harmonic transition-state theory on optB88-vdW//rev-vdW-DF2 predicts that the dissociation step *Al(CH3)3 → *Al(CH3)2 + *CH3 on Al/Mo(321) with 5.4 Al atoms per nm² already on the surface (slab area 1.11 × 10⁻¹⁴ cm² per cell) (remark: the same calculation in rev-vdW-DF2 missed its lab check on clean surfaces' barriers; an adsorbed state may be short-lived; it may split as it lands; the barrier may be too low, as DFT didn't follow the whole path; may be too fast, as any rise to the separated fragments isn't counted) has a 200 °C forward rate constant, log10(k/s⁻¹) of 12.3, a 300 °C forward rate constant, log10(k/s⁻¹) of 12.4 and a 400 °C forward rate constant, log10(k/s⁻¹) of 12.4.
harmonic transition-state theory on RPBE//rev-vdW-DF2 predicts that splitting of CHCCH(CH)O* into co-products CHCHO* and CHC* on the (100) face of rhodium has a 200 °C forward rate constant, log10(k/s⁻¹) of 7.5, a 300 °C forward rate constant, log10(k/s⁻¹) of 8.6, a 400 °C forward rate constant, log10(k/s⁻¹) of 9.4 and a base-10 logarithm of the per-site reverse rate constant in s⁻¹ at 300 °C and unit coverages of -0.9.